DFT results

## hydroxylated w-ZnO(0001) with a bridging OH coverage of 5.6 nm⁻², surface Zn atom (bonded to 4 O; 1.3 Å below the adsorbate-free surface's top heavy atom) beside intact adsorbed iPrOH, surface concentration Γ = 0.92 nm⁻²
r²SCAN+rVV10 results
remark: the slab has an unscreened polarization field; at best metastable, as a reacted form is lower; a bond of the surface opens
minimum Zn–O bond length: 1.97 Å
longest Zn–O bond: 2.05 Å